DFT results

## adsorbate-free Mo (110) facet, surface Mo atom (bonded to 10 Mo, and to Cl of the adsorbate; 0.1 Å above the adsorbate-free surface's top heavy atom) beside intact adsorbed SiMe3Cl, adsorption density 0.89 nm⁻²
RPBE ΔSCF on r2SCAN+rVV10 geometries results
remark: its lab check passed, but had no case like this; at best metastable, as a reacted form is lower
Mo 3d5/2 core-electron binding energy (CEBE) from E_F on a scale anchored to one measured line: 227.75 eV
Mo 3d5/2 binding energy shift relative to the substrate peak: -0.15 eV